Calculated properties

Formula, Space group, System, Theory, Quadrupole coupling constant CQ(²⁷Al) [MHz], η_EFG, net spin within the atom's Voronoi cell [electrons], Ns↑ − Ns↓ in the atom's PAW sphere [electrons], p-orbital spin population in the atom's PAW sphere [electrons], d contribution to the site's PAW-sphere spin magnetisation [electrons]
wurtzite AlN, P63mc, "Si on Al's site next to Ti on Al's site, charge -1, spin 3/2, about C1 symmetry, nucleus: Al with 4 N at 1.82 to 1.91 Å, 3.32 Å from the atom with the most spin", HSE06, -6.23, 0.46, 0.013, 0.003, 0.003, 0.002